Q: What does HSE06 hybrid DFT give for a Li interstitial defect in monoclinic hafnium(IV) oxide (lowest-energy state along the hop path) (remark: not checked against measurements)?
A: The defect relaxation volume in charge state +1 at EF = E_VBM is 2.6 Å3 and the relaxation volume in charge state +1 with the Fermi level at the conduction band minimum is 2.6 Å3.

Q: What does r²SCAN+rVV10 give for an N atom (bonded to 2 C and Hf, and to Si of the surface; one of 2 alike) of intact adsorbed HfCp(NMe2)3 on bare Si(100), with buckled dimers (p(2×2)) (coverage 0.85 per nm²) (remark: partly dissociated, with a bond stretched by over 18%)?
A: The bond length d(N-C) is 1.48 Å, the bond length d(N-Hf) is 2.46 Å, the length of the N-Si bond to the substrate is 1.86 Å and the vertical position with respect to the top non-H surface atom prior to adsorption is 1.4 Å.

Task: estimate the DD-RSH-CAM result for a P dopant on an O site in IGZO [R3m] (3a site, CN = 3 (Ga), d_avg = 1.91 Å).
Answer: d_min(P–O), q = +5 1.52 Å, magnitude of the P displacement from its lattice site for defect charge +5 1.49 Å, d_min(P–O), q = +1 1.64 Å, magnitude of the P displacement from its lattice site for defect charge +1 0.70 Å, d_min(P–Ga), q = -1 2.18 Å and magnitude of the P displacement from its lattice site for defect charge -1 0.43 Å

Task: estimate the transition-state theory on r²SCAN+rVV10 result for the reaction RuO4 → RuO3* + O* at a full inhibitor layer of ethanol (bound by EtOH → C2H5O* + ½ H2; 4.7 per nm²), less one molecule per cell, on clean copper (111) surface (lateral cell area 1.48 nm², under 10 Pa of gas) (remark: not checked against measurements; an unconfirmed saddle; the inhibitors move aside, over an unknown barrier; with estimated vibrations).
Answer: Arrhenius activation energy of the reaction from the adsorbed state at 250 °C 0.62 eV, log10 of the pre-exponential factor for the reaction from the adsorbed state in s⁻¹ at 250 °C 13.2, common logarithm of the forward reaction rate coefficient (per second, from the adsorbed state) at 250 °C 7.3, base-10 logarithm of the reverse rate coefficient in s⁻¹ at 250 °C 8.5 and lg(rf / s⁻¹) per site, reverse reaction excluded, T = 250 °C 4.3

Task: estimate the LAK + Boltzmann transport with a constant relaxation time result for HfReSi [P-62m] (geometry optimized at the r²SCAN level) (remark: the same calculation in r2SCAN missed its lab check on Hall coefficients for a constant mean free path; so anisotropic that a polycrystal's value can lie far from the mean).
Answer: low-field ordinary Hall constant at 295 K for a field applied along the a direction (positive if hole-like) 8.84 ×10⁻¹⁰ m³/C, RH (ordinary, B → 0, B ∥ c, T = 295 K, negative if electron-like) 20.2 ×10⁻¹⁰ m³/C and low-field ordinary Hall constant at 295 K, averaged over field directions (positive if hole-like) 12.6 ×10⁻¹⁰ m³/C

Task: estimate the B3LYP-D4/C-PCM result for the first transition state in the aqueous cleavage of the Si-N bond of Si(OH)3-N(SiH3)2 (a cluster model of silicon nitride) by F⁻ (3 further explicit waters, etchant at 1 mol/L, associative path; at this point: Si-F forms).
Answer: d(Si–N) for the bond to the leaving group 1.738 Å, magnitude of the unstable-mode frequency 126 cm⁻¹, r(Si–F, forming) 2.133 Å and attack angle relative to the bond to the leaving group 83 deg

Task: estimate the r²SCAN with semicore states result for an In atom (bonded to 5 O at 2.10 to 2.25 Å) in amorphous In-Ga-Zn-O (In:Ga:Zn = 1:1:2) (quenched sample no. 1, free of defects) (remark: such values missed their lab check, which had only other elements; a learned potential made the glass; the sign means little, as η is near 1).
Answer: C_Q(¹¹⁵In) 235 MHz

Task: estimate the B2GP-PLYP-D3(BJ)//ωB97X-D3(BJ) result for Br atom elimination from YBr2(NH2) upon gas-phase electron capture to leave the YBr(NH2)⁻ anion (remark: not checked against measurements).
Answer: 0 K thermochemical threshold energy 3.60 eV

Q: What does r²SCAN+rVV10 give for the reaction N-BCl2* + N2H4 → N-BCl(NHNH2)* + HCl (co-reactant's ligand exchange; following N-H* + BCl3 → N-BCl2* + HCl; the grafted B is bonded to one NH of the surface) on β-Si3N4(0001) surface with 6.0 NH2/nm² and 6.0 NH/nm² (1.50 nm² supercell)?
A: The Bader net atomic charge on the reacting B atom, transition state is 2.22 e, the Bader net atomic charge on the reacting Cl atom, transition state is -0.77 e, the Bader net atomic charge on the reacting N atom, transition state is -1.04 e and the Bader net atomic charge on the reacting H atom, transition state is 0.49 e.

Q: What does transition-state theory on rev-vdW-DF2//r²SCAN+rVV10 give for the etch step (*O)2GeF2 + HF(g) → (*O)GeF3 + *OH (HF breaking the Ge-O back bond; once the site has reacted with 1 HF; Ge in place of the reacting Si atom) on (101)-oriented α-cristobalite SiO2 with 4.9 single surface silanol groups per square nanometer (cell area 1.63 nm²) (remark: r2SCAN+rVV10 missed its lab check on barriers)?
A: The common logarithm of the rate in s⁻¹ per empty site for crossing the barrier from the gas at 1 Torr and 25 °C is -1.5, the common logarithm of the rate in s⁻¹ per empty site for crossing the barrier from the gas at 1 Torr and 250 °C is 0.0, the common logarithm of the rate in s⁻¹ per empty site for crossing the barrier from the gas at 1 Torr and 600 °C is 0.8, the log10 of the forward rate constant (s⁻¹) at 25 °C, starting from the adsorbed reactant is -0.9, the log10 of the forward rate constant (s⁻¹) at 250 °C, starting from the adsorbed reactant is 4.7 and the log10 of the forward rate constant (s⁻¹) at 600 °C, starting from the adsorbed reactant is 7.7.

Q: What does rev-vdW-DF2 give for the band of the in-plane vibration of H bonded to three Mo (mixed with the up-and-down vibration of H bonded to three Mo; the higher in wavenumber of 2 such; one mode per cell) at the reacting site before the step Br* + H* → HBr (earlier: HBr dissociates at a bond to H) on adsorbate-free Mo(110) (1.1 nm² surface cell) (remark: such values missed their lab check in r2SCAN+rVV10)?
A: The vibrational frequency in the harmonic approximation is 815 cm⁻¹.

Task: estimate the r²SCAN+rVV10//PBE0-D3(BJ) result for the gas-phase reaction AlH2(dmap) → AlH(dmap) + H (dmap: 1-dimethylamino-2-propoxide) (remark: not checked against measurements).
Answer: ΔrH(298 K) 353.2 kJ/mol

Task: estimate the r2SCAN meta-GGA result for interstitial C near the interface of SiO2 on 4H-SiC(1-100) (5.7 Å into the amorphous SiO2 from interface 1, bonded to 1 O + 1 Si at charge +2, bonded to 1 O + 2 Si at charge -2) (remark: one site in one model; a metastable level in HSE06; includes a wider rearrangement of the stack; the same calculation in HSE06 missed its lab check).
Answer: +1/0 CTL referenced to the 4H-SiC VBM 0.08 eV

Task: estimate the PBE0-D3(BJ) result for the gas-phase reaction Pb(OMe)4 → PbH(OMe)3 + HCHO.
Answer: transition-state imaginary wavenumber (magnitude) 800 cm⁻¹, d(C-H) of the breaking bond in the transition state 1.431 Å, d(Pb-O) of the breaking bond in the transition state 2.509 Å and transition-state Pb-H bond length (bond being formed) 1.981 Å

Task: estimate the r²SCAN+rVV10 result for Ga on B's site in free-standing monolayer h-BN (remark: the conduction band edge is a weakly bound state; such values missed their lab check).
Answer: (0/−) level's depth below the conduction band minimum 1.44 eV

Q: What does r²SCAN+rVV10 give for perovskite-structured SrTiO3 (epitaxial (110) film at +1% misfit strain, monoclinic Cc) (remark: not checked against measurements; its symmetry isn't settled)?
A: The O character of the VBM is 0.98 and the CBM Ti fraction is 0.94.

Task: estimate the RPBE//rev-vdW-DF2 result for the Al(CH3)2ClF + RuF4 → Ru(CH3)F4 + Al(CH3)ClF reaction with all species adsorbed on Al-terminated RuAl(100) (remark: this method puts whole depositions too far uphill).
Answer: ΔE of reaction with adsorbates at infinite separation 0.31 eV

Task: estimate the r²SCAN+rVV10 result for HBr adsorbed on hydroxylated monoclinic ZrO2(-111), with 4.5 bridging OH per nm² (coverage 0.75 per nm², intact) (remark: at best metastable, as a reacted form is lower in r2SCAN+rVV10).
Answer: shortest Br(adsorbate)-Zr(surface) bond length 3.11 Å and largest Δr(Br–H) upon adsorption 0.006 Å

Q: What does HSE06-D3(BJ)//r²SCAN+rVV10 give for the reaction Si3H8(g) + H* → SiH3* + Si2H6(g) (exchange with a surface group; the molecule's Si atom gives one of its own H atoms to the leaving group, and takes the surface's) at a surface Ge atom next to Si on H-terminated Si(001)-(2×1) (2.36 nm² supercell) (remark: not checked against measurements)?
A: The adsorption energy prior to reaction, negative for binding is -0.63 eV, the energy of the separated products relative to the separated reactants is -0.43 eV, the pre-desorption reaction energy, from separated reactants to adsorbed products is -0.92 eV and the desorption energy E_des (gaseous product) is 0.49 eV.

Q: What does rev-vdW-DF2//r²SCAN+rVV10 give for the reaction Mo(PhEt)2 → Mo(PhEt)* + PhEt (Mo(PhEt)2 = bis(ethylbenzene)molybdenum) on a-Al2O3 with an OH site density of 7.2 sites/nm² (surface cell area 2.22 nm²) (remark: not checked against measurements; one patch of a glass that a learned potential made; other bonds change too; the slab has a lower form)?
A: The reaction energy before product desorption, relative to the separated reactants is 0.92 eV, the reaction energy between isolated reactants and isolated products is 1.48 eV and the desorption energy E_des of the gas-phase product is 0.56 eV.

Task: estimate the a collision-limit estimate on PBE0-D3(BJ) result for the gas-phase reaction TeH(nPr) → TeH + nPr (remark: not checked against measurements; spin-orbit coupling is treated only roughly).
Answer: maximum possible log10 k∞ at 200 °C, k∞ in s⁻¹ -5.3, maximum possible log10 k∞ at 300 °C, k∞ in s⁻¹ -1.2 and maximum possible log10 k∞ at 400 °C, k∞ in s⁻¹ 1.6

Task: estimate the ωB97M-V/C-PCM//B3LYP-D4 result for oxidation by aqueous peracetic acid (PAA) of the Ge–Ge bond in germanium modeled as a GeH(GeH3)(OH)–GeH3 cluster (stepwise oxidation mechanism, 3 additional explicit waters, etchant concentration 1 mol/L) (remark: this method missed its lab check; in ωB97M-V/SMD it lies below a neighboring minimum, so is no barrier from that side).
Answer: free energy at 25 °C of the second activated complex (2 hydrogen transfers) relative to the sum of the individual reactant free energies 89.4 kJ/mol

Task: estimate the LAK on r²SCAN geometries result for an O atom (bonded to 2 In, 1 Ga and 1 Zn at 1.96 to 2.19 Å) in amorphous In-Ga-Zn-O (In:Ga:Zn = 2:2:1) (quenched sample no. 5, free of defects) (remark: such values missed their lab check; a learned potential made the glass).
Answer: ¹⁷O quadrupole coupling C_Q (eQV_zz/h) 4.42 MHz

Q: What does HSE06 hybrid DFT give for B on Si's site in HfSiO4 [I41/amd] (in its lowest form at each charge) (remark: the supercell may bias an open shell's anisotropy; not checked against measurements)?
A: The change in defect formation energy at -1.5% volumetric strain under hydrostatic deformation, charge state 0 is -127 meV, the change in defect formation energy at +1.5% volumetric strain under hydrostatic deformation, charge state 0 is 117 meV, the E_form(ε_biax = -2%) − E_form(ε_biax = 0), (001) plane, q = 0 is -131 meV, the E_form(ε_biax = +2%) − E_form(ε_biax = 0), (001) plane, q = 0 is 53 meV, the formation energy at -1% strain under [100] uniaxial stress relative to the unstrained crystal, charge state 0, energetically most favourable orientation is -59 meV and the formation energy at +1% strain under [100] uniaxial stress relative to the unstrained crystal, charge state 0, energetically most favourable orientation is -16 meV.